Simulation summary

Task: estimate the DFT (r2SCAN) result for AuHfPd (No. 65).
Answer: resistivity times mean free path along worst axis 25.3 ×10⁻¹⁶ Ω m²

Task: estimate the DFT (r2SCAN) result for Ag4CaSc (No. 65).
Answer: resistivity times mean free path along worst axis 15.4 ×10⁻¹⁶ Ω m²

Task: estimate the DFT (r2SCAN) result for Th3Tl5 (Cmcm).
Answer: resistivity times mean free path along worst axis 29.6 ×10⁻¹⁶ Ω m²

Task: estimate the DFT (r2SCAN) result for IrMo5Ta6 (No. 71).
Answer: resistivity times mean free path along worst axis 11.7 ×10⁻¹⁶ Ω m²

Task: estimate the r²SCAN+rVV10 result for BiNi2Te3 (P-3m1).
Answer: resistivity times mean free path along worst axis 23.1 ×10⁻¹⁶ Ω m²

Task: estimate the DFT (r2SCAN) result for MnFe8 (I4/mmm).
Answer: resistivity times mean free path along worst axis 14.9 ×10⁻¹⁶ Ω m² and spin polarisation of current 51 %

Q: What does DFT (r2SCAN) give for Hf2Ga2Al (Fdd2)?
A: The resistivity times mean free path along worst axis is 22.3 ×10⁻¹⁶ Ω m².

Q: What does DFT (r2SCAN) give for CLa5S4 (No. 87)?
A: The resistivity times mean free path along worst axis is 19.0 ×10⁻¹⁶ Ω m².

Task: estimate the DFT (r2SCAN) result for BaGa4Ir (No. 51).
Answer: resistivity times mean free path along worst axis 31.0 ×10⁻¹⁶ Ω m²

Task: estimate the DFT (r2SCAN) result for B6Fe2Sr (No. 71).
Answer: resistivity times mean free path along worst axis 41.6 ×10⁻¹⁶ Ω m²

Task: estimate the DFT (r2SCAN) result for Ca2GaIn3 (No. 25).
Answer: resistivity times mean free path along worst axis 18.9 ×10⁻¹⁶ Ω m²

Task: estimate the DFT (r2SCAN) result for GaPd2Sb (No. 14).
Answer: resistivity times mean free path along worst axis 30.6 ×10⁻¹⁶ Ω m²

Task: estimate the DFT (r2SCAN) result for Pd3Sn5Y2 (No. 36).
Answer: resistivity times mean free path along worst axis 62.8 ×10⁻¹⁶ Ω m²

Task: estimate the r²SCAN+rVV10 result for TaNi2Te2Se (P21/m).
Answer: resistivity times mean free path along worst axis 232 ×10⁻¹⁶ Ω m²

Task: estimate the DFT (r2SCAN) result for RhSn4Sr2Zn3 (No. 115).
Answer: resistivity times mean free path along worst axis 33.4 ×10⁻¹⁶ Ω m²

Task: estimate the DFT (r2SCAN) result for AgInSc2 (No. 123).
Answer: resistivity times mean free path along worst axis 14.0 ×10⁻¹⁶ Ω m²